Calculated properties

Task: estimate the r²SCAN result for TiW3 (Immm, orthorhombic).
Answer: calculated band gap 0.0 eV

Task: estimate the r²SCAN result for Cs2LiVO4 (Cmc21).
Answer: mean Bader charge (Cs) 0.86 e, mean Bader charge (Li) 0.89 e, mean Bader charge (V) 2.21 e and mean Bader charge (O) -1.21 e

Task: estimate the r²SCAN result for Ag3Zn4Ga2 (P3m1).
Answer: density 8.29 g/cm³

Task: estimate the HSE06 result for layered perovskite K2MgF4.
Answer: calculated band gap 8.8 eV

Task: estimate the r2SCAN shifted to the HSE06 gap result for Na2MnRh2S6 (C2/m, monoclinic).
Answer: calculated onset above band gap 0.14 eV, onset of direct absorption at 10 per μm 1.63 eV, direct absorption at 589 nm 12 per μm and efficiency of an ideal solar cell 0.5 μm thick by direct absorption 27.9 %

Task: estimate the r²SCAN result for MnPd5Cu4 (P4/mmm, tetragonal).
Answer: energy of formation -0.2 eV/atom

Task: estimate the r2SCAN + spin-orbit coupling result for Li7P3S11 (P-1, triclinic).
Answer: valence spin splitting 0.00 meV, valence spin splitting coefficient α 0.00 eV Å, conduction spin splitting 0.00 meV and conduction spin splitting coefficient α 0.00 eV Å

Q: What does r²SCAN give for Sr2Ca3Zn4 (P2_1/c, monoclinic)?
A: The elastic constant (C46) is 1.5 GPa.